DFT results

| Compound | Space group | System | Functional | Remark | Result |
|---|---|---|---|---|---|
| monoclinic HfO2 | P21/c | F-H pair (F_O–H_i), O site with Hf coordination number 3 and average bond distance 2.08 Å, supercell moment 1 μB for charge +1, 0 μB for charge 0, metastable atomic arrangement for charge +1 | DFT (r2SCAN) | one charge is never the lowest (negative U); one vibration describes it poorly; such values missed their lab check | S (q = +1, from the q = 0 geometry) 43; effective harmonic phonon energy of the q = +1 potential energy curve in the +1/0 configuration coordinate diagram 30 meV; S (q = 0, from the q = +1 geometry) 45; effective harmonic phonon energy of the q = 0 potential energy curve in the +1/0 configuration coordinate diagram 45 meV; emission linewidth at 0 K for electron capture by the +1 charge state 0.62 eV |
| gaseous ZnH(OMe) | - | name: hydrido(methoxo)zinc | ωB97M-V//ωB97X-D3(BJ) | - | oxygen 2p content of the orbital vacated by vertical electron removal 78 %; hydrogen 1s content of the orbital vacated by vertical electron removal 13 %; carbon 2p content of the orbital vacated by vertical electron removal 4 %; root-mean-square (RMS) radius of the orbital from which the electron is removed in vertical ionization 1.3 angstrom |